DFT results

indium monoselenide, free-standing 2D crystal; DFT (LDA); a-axis length: 3.970 Å; unit-cell parameter b: 10.98 Å; avg. NN distance r_NN: 2.626 Å; z_max − z_min of the atomic positions: 3.351 Å
tetragonal Sr₂TiNbO₆ (strontium titanium niobium oxide) in P4/mmm, no. 123, (100) biaxial strain, ε_∥ = +1.6%, ε_⊥ = 0; CHGNet 0.3.0 (machine-learned potential); strain energy E_s: 6.094 meV per atom; average in-plane stress (σ_xx + σ_yy)/2 (tensile > 0): 4.570 GPa